Calculated properties

- amorphous ternary oxide containing indium and zinc in a mole ratio of 1 to 1, O atom (neighbours Zn at 1.95 Å (which has 4 O), In at 2.10 Å (6 O), In at 2.12 Å (6 O), Zn at 2.34 Å (5 O)), pristine structure from quench run 5: DFT-r2SCAN (remark: not checked against measurements; a learned potential made the glass) initial-state chemical shift of the O 1s binding energy from its mean in the defect-free film -0.11 eV
- amorphous In-Ga-Zn oxide (In:Ga:Zn = 2:3:1), In atom (bonded to 7 O; to 6 O without the defect; 2.68 Å from the defect) at interstitial H (charge +1; as a hydroxyl; nearest metals Zn at 2.5 Å, In at 2.7 Å, Zn at 2.7 Å, In at 2.8 Å and Ga at 3.1 Å): DFT-r2SCAN (remark: not checked against measurements; a learned potential made the glass; includes a lasting rearrangement of the glass; without the cell's charged background, about 0.2 eV higher per unit of positive charge; with the core hole its sign may differ) initial-state chemical shift of the In 1s binding energy from its mean in the defect-free film 0.22 eV, initial-state ΔBE(In 1s) vs. the same atom without the defect 0.19 eV
- surface-hydroxylated m-HfO2(-111) (2.3 OH_t and 2.3 OH_br per nm²), C atom (bonded to 3 H and Si; C-Si 1.87 Å) of intact adsorbed SiMe2Cl2, surface concentration Γ = 0.76 nm⁻²: r2SCAN on r2SCAN+rVV10 geometries (remark: partly dissociated, with a bond stretched by over 18%; at best metastable, as a reacted form is lower) Bader charge on C in the ground state -0.71 e, Bader charge of C with the core hole (hole charge included) -1.42 e, gain in QTAIM electron population of the adsorbate due to the core hole (exaggerates the charge transfer) 0.13
- W(CO)6 on OH/H-terminated Ge(100)-(2×1), one of each per dimer, with the OH groups all on one side of the dimer row, intact molecule, surface coverage 0.78 nm^-2: r2SCAN+rVV10 (remark: not checked against measurements) energy of adsorption, negative when adsorption is favorable -0.58 eV
- the reaction HF* → F* + H* on Si-terminated PtSi(011) (axes b < a < c) precovered with 5.7 F per nm², 1.58 nm² cell: RPBE//rev-vdW-DF2 (remark: not checked against measurements; the surface itself rearranges; the layer rearranges into a lower form than its reference; an adsorbed state may be short-lived) reaction energy relative to isolated adsorbed species, without coadsorbate interactions -0.30 eV
- GaN (P63mc, no. 186), N interstitial at the perfect 1/3⟨11-20⟩(0001) screw dislocation, Burgers vector 1/3⟨11-20⟩, line along ⟨11-20⟩, core structure: shuffle set, in the middle of a six-membered ring, one defect per 12.7 Å of line: HSE06 on r2SCAN geometries (remark: the same calculation in r2SCAN missed its lab check in Si) Eb to the dislocation (Eb > 0 attractive), EF at midgap, q_core = 0, q_bulk = +1 2.56 eV, Eb to the dislocation (q = +1, Eb > 0 attractive) 2.11 eV, Eb to the dislocation (q = 0, Eb > 0 attractive) 2.95 eV, Eb to the dislocation (q = -1, Eb > 0 attractive) 3.74 eV
- PtF6* → PtF5* + F* on Pt(111): RPBE//rev-vdW-DF2 ETS − EIS, with the adsorbed reactant as initial state 0.94 eV, TS energy vs. gas-phase reactant -1.25 eV
- β-Ga2O3 (C2/m, no. 12), (H_i–Fe_Ga) defect complex, charge 0, spin 2, on the Ga site with 6 O at a mean 2.00 Å, about C1 symmetry, nucleus: Ga with 4 O at 1.81 to 1.86 Å, 3.38 Å from the atom with the most spin: PBEsol on HSE06 geometries (remark: the isotropic part lacks core polarization) A_iso(⁶⁹Ga) 11.3 MHz, b(⁶⁹Ga) (axial hf term, A∥ = a + 2b) 0.82 MHz
- gaseous CF3CF2CH3, name: 1,1,1,2,2-pentafluoropropane: binary-encounter-Bethe (BEB) theory on G0W0 levels//ωB97X-D3(BJ) (remark: this method missed its lab check) maximum total electron-impact ionization cross section 11.4 Å²
- gaseous AlC6H16N in the saturated vapor over solid Al2(NiPr2)2H4, 2 formula units per primitive cell of the C2/c molecular crystal: rev-vdW-DF2 (remark: this method missed its lab check on differences between like compounds; melting and decomposition are ignored; this method overstates metal-organics' vapor pressures, on average over tenfold; this functional's sublimation energies depend on the pseudopotentials) molar fraction at a saturation vapour pressure of 1 Torr 0.0032
- rutile SnO2 (P42/mnm, no. 136), Mn_Sn, neutral defect with 3 unpaired electrons, concentration 1 × 10²⁰ cm⁻³: HSE06 (partly with r2SCAN force constants) + T-matrix and Boltzmann transport (remark: the same calculation in r2SCAN missed its lab check; leaves out scattering by the defect's spin or reorientation) phonon thermal conductivity normal to the c-axis at 300 K 36.2 W/m-K, lattice thermal conductivity along the c axis at 300 K 52.0 W/m-K
- InGaZnO4 (P2/m), N on O's site next to N on O's site, Ga and Zn ordered in rows, charge -1, spin 1/2, on the O site with 2 Ga and 2 Zn at a mean 2.03 Å and the O site with 2 Ga and 2 Zn at a mean 2.03 Å, about C1 symmetry, nucleus: O with 1 Ga at 1.84 Å and 2 Zn at 1.92 to 2.02 Å, 2.83 Å from the atom with the most spin: DFT-HSE06 (remark: the sign means little, as η is near 1) nuclear quadrupole coupling constant of ¹⁷O 3.76 MHz, quadrupole asymmetry parameter 0.91
- the reaction Si3H8* → SiH3SiH2* + SiH3* on Si-terminated NiSi2(111) precovered with 8.7 Cl per nm², 1.15 nm² cell: harmonic transition-state theory on RPBE//rev-vdW-DF2 (remark: the surface itself rearranges; no saddle, and the path may rise further) log10 of the reactive sticking probability at 300 °C, assuming no blocking by the layer -35.6
- a-InGaZnO (In:Ga:Zn = 3:1:1), Ga atom (bonded to 4 O; 3.92 Å from the defect) at an O vacancy (charge 0; the missing O was bonded to 4 In; nearest metals In at 1.8 Å, In at 2.1 Å, In at 2.4 Å, In at 2.6 Å and In at 3.8 Å): LAK on r2SCAN geometries (remark: such values missed their lab check; a learned potential made the glass; the sign means little, as η is near 1) nuclear quadrupole coupling constant C_Q of ⁷¹Ga -22.5 MHz
- silanol-terminated SiO2 (α-cristobalite, (101) face) with 4.9 single ≡Si–OH sites per nm², C atom (in C9H23HfN3; bonded to 3 H and N; C-N 1.46 Å) of the adsorbed product of the step O-Hf(NEtMe)3* + H → O-Hf(NEtMe)2(NMeCHMe)* + H2 (earlier: Hf(NEtMe)4 binds at O-H and loses NEtMe as HNEtMe), surface concentration Γ = 0.61 nm⁻²: PBEsol ΔSCF on r2SCAN+rVV10 geometries (remark: not checked against measurements; the product may have lower forms) carbon 1s core-electron binding-energy shift relative to C bonded to 3 H and N in gaseous Hf(NEtMe)4, averaged over 4 such atoms 0.42 eV
- amorphous ternary oxide containing indium and gallium in a mole ratio of 2 to 1, In atom (bonded to 5 O; to 6 O without the defect; 3.35 Å from the defect) at interstitial H (charge +1; as a hydroxyl; nearest metals In at 2.6 Å, In at 2.6 Å, In at 2.8 Å, Ga at 2.8 Å and Ga at 3.0 Å): DFT-r2SCAN (remark: such values missed their lab check, which had only other elements; a learned potential made the glass; the sign means little, as η is near 1) quadrupole coupling constant C_Q of ¹¹⁵In 159 MHz, η (EFG) 0.91
- trigonal YOF, Pd_i: DFT-HSE06 (remark: a lower state may be missing; less sure for a partly filled d or f shell; a charge may not be stable; the host's gap may be too narrow; this method missed its lab check) E(3+/2+) - E_VBM 1.26 eV, E_CBM - E(3+/2+) 5.38 eV
- bare α-Al2O3(0001), reaction Al* + 3 iPrOH(g) → Al vacancy holding 3 H + Al(OiPr)3(g) at a top Al atom (originally bonded to 3 O), 1.37 nm² cell: RPBE//r2SCAN+rVV10 (remark: r2SCAN+rVV10 missed its lab check on which materials etch) overall reaction energy, normalised to the number of atoms removed -0.10 eV
- single manganese adatom at an A-type step, with its square microfacet, on Pd(111): RPBE (remark: the same calculation in r2SCAN+rVV10 missed its lab check on barriers; the slab's magnetism may be an artefact) terrace hopping barrier, upper terrace 0.098 eV, step-edge diffusion barrier (hopping along the step's foot) 0.383 eV, descent saddle-point energy for the hop mechanism, relative to the upper-edge adsorption site 0.510 eV, EES (hopping), descent saddle relative to terrace saddle 0.498 eV, Ea for step descent by exchange (initial state at the upper step edge) 0.222 eV, excess energy of the exchange-descent transition state over the terrace-diffusion transition state 0.210 eV
- amorphous Ga-Zn oxide (Ga:Zn = 2:1), Ga atom (bonded to 4 O; 2.63 Å from the defect) at interstitial H (charge +1; as a hydroxyl; nearest metals Ga at 2.2 Å, Ga at 2.4 Å, Ga at 2.6 Å, Ga at 3.1 Å and Zn at 3.3 Å): HSE06 on r2SCAN geometries (remark: such values missed their lab check; a learned potential made the glass; the sign means little, as η is near 1) nuclear quadrupole coupling constant C_Q of ⁷¹Ga 23.1 MHz
- Cu substituting for Si at the tetragonal MoSi2(110)/N-terminated TiN(111) coincidence interface, solute coverage 1 atom per 0.71 nm², 4:9 coincidence cell, 0.1° rotation, TiN strained 0.9% and 0.6%: DFT-PBEsol (remark: not checked against measurements; an idealized interface, with no sites tried inside the TiN; the solute relaxes over 1 Å off that site) solute binding energy at the most stable site relative to a substitutional site in bulk MoSi2, negative if bound -0.08 eV
- amorphous In-Ga-Zn oxide (In:Ga:Zn = 1:1:4), O atom (neighbours Zn at 1.96 Å (which has 4 O), Zn at 2.04 Å (4 O), Zn at 2.05 Å (4 O), In at 2.14 Å (5 O); 2.43 Å from the defect) at an O vacancy (charge +2; the missing O was bonded to 1 In and 3 Zn; nearest metals Zn at 1.8 Å, Zn at 2.0 Å, Zn at 2.2 Å, In at 2.4 Å and Ga at 3.5 Å), 1 eV broadening, energy scale calibrated to ZnO's measured peak: LAK with a full core hole on r2SCAN geometries (remark: not checked against measurements; a learned potential made the glass) O K-edge σ_abs at peak 1 of 2 1.24 Mb, O K-edge absorption cross section at the 2nd of 2 peaks 0.56 Mb
- IrO2 (P42/mnm), Zr migration by the vacancy mechanism, on Ir's site, paired with a vacancy of Ir: PBEsol on r2SCAN geometries (remark: not checked against measurements; a structure wasn't relaxed in its final electronic state; activation energies built on it missed their lab check) diffusion barrier along [001] 4.90 eV, upper bound on the 3D migration barrier 4.90 eV, highest saddle-point energy for solute jumps, relative to the most stable solute–vacancy pair 2.60 eV
- 4-atom Pd cluster on TiN(111) terminated by a complete O layer at the positions of the next N layer, lowest in energy among the heaped or upright isomers: r2SCAN+rVV10 (remark: an idealized termination) shortest Pd-Pd bond length in the cluster 2.53 Å, shortest distance to a surface O atom 2.17 Å, qB(cluster) 0.75 e, Σm_Hirshfeld over the cluster atoms (spin only) 2.6 Bohr magnetons, energy to detach the cluster from the support with its shape held frozen (positive if bound) 2.71 eV
- Ru2Al3 (I4/mmm, no. 139), Ca_Ru, chemical-potential range limited by precipitation of the pure elements or by vacancies forming spontaneously, without other compounds as competing phases: RPBE on r2SCAN geometries (remark: not checked against measurements) dissolution energy of Ca from bulk Ca (Ru-rich) 3.51 eV, dissolution energy of Ca from bulk Ca (Al-rich) 1.83 eV
- aqueous conversion of [Ti(C2H8O7P2)(OH)2(H2O)2]²⁺ (octahedral, singlet, ligand bound by 2 phosphoryl O, protonated at alcohol O and phosphoryl O ×4) to [Ti(C2H6O7P2)(H2O)5]²⁺ (pentagonal bipyramidal, singlet, ligand bound by 2 phosphoryl O, protonated at alcohol O and phosphoryl O ×2), balanced by liquid water; ligand, in any protonation state: 1-hydroxyethane-1,1-diphosphonate: r2SCAN-D4/SMD//B3LYP-D4 with no outer waters (remark: not checked against measurements) Gibbs energy change under standard-state conditions at 25 °C 26.5 kJ mol⁻¹
- second transition state in the aqueous cleavage of the Si-O bond of Si(CH3)2(OH)-OSi(OH)3 (a cluster model of a low-k organosilicate) by F⁻, 3 further explicit waters, etchant at 1 mol/L, associative path; at this point: Si-O breaks: B3LYP-D4/C-PCM length of the Si–O bond to the leaving group 2.283 Å, unsigned wavenumber of the imaginary mode 103 1/cm
- TiO2 (P42/mnm, no. 136), rutile-type, pulled along [110] with all other stress components at zero: DFT-r2SCAN (remark: past the first instability in r2SCAN) length of the most stretched Ti–O bond at 13.8% tensile strain 2.360 Å, length of the most stretched Ti–O bond at 15% tensile strain 2.404 Å, length of the most stretched Ti–O bond at 17.5% tensile strain 2.488 Å, length of the most stretched Ti–O bond at 20% tensile strain 2.575 Å
- wurtzite AlN (P63mc, no. 186), (Li_Al–Ge_Al) defect complex, most favourable atomic arrangement for each defect charge: DFT-r2SCAN (remark: not checked against measurements) V_rel (q = -1, EF = VBM) 3.3 Å^3, relaxation volume at charge -1, Fermi level at the bottom of the conduction band -3.4 Å^3, gradient of formation energy against tensile biaxial strain, (001) plane, charge -1, p-type limit (EF at VBM) -180 meV/%, lowest slope of formation energy vs. tensile strain among defect orientations, uniaxial stress along [100], charge -1, Fermi level at the valence band maximum -65 meV/%, formation energy change per unit tensile strain under [100] uniaxial stress, highest value over orientations, q = -1, EF at the valence band maximum -64 meV/%
- bare La2O3(0001) in its hexagonal polymorph, ordered monolayer of the sulfonic acid C6H6O3S (R-SO3H → RSO3* + H*, R = phenyl, H* on a surface anion), 3.74 molecules per square nanometre, with 2 in the computational cell: optB88-vdW on rev-vdW-DF2 geometries (remark: this kind of calculation missed its lab check; such changes were mostly too negative; includes a rearrangement of the surface) work function shift ΔΦ on coating (vacuum-level step, excluding band bending) -1.03 eV
- NbSi2 (P6222), C40 structure, in tension along [2-1-10], other stresses relaxed: DFT-r2SCAN true axial stress σt under 15% tensile strain 28.4 GPa, true axial stress σt under 17.5% tensile strain 29.0 GPa, true axial stress σt under 20% tensile strain 28.9 GPa, true axial stress σt under 22.5% tensile strain 27.9 GPa
- thermal ALD of IrAl on Al/Ir-terminated IrAl(110) from IrCl(CO)3, then Al(CH3)3, then H2, doses: 10 Pa for 2 s then 100 Pa for 10 s then 100 Pa for 10 s, with 5 s purges: a mean-field microkinetic model on r2SCAN+rVV10//rev-vdW-DF2 (worse than guessing on published processes) (remark: this model missed its lab check; the window may not be saturated; growth from the precursor alone may be false; the model has no sink for the precursor's carbon, so any that stays limits growth; no sign that the precursor is stable; saturation is unsure, as dense layers rebuild the surface; near this end, the cycles swing, perhaps falsely, and their mean is taken) ALD process window, max. temperature (50–400 °C scanned) 150 °C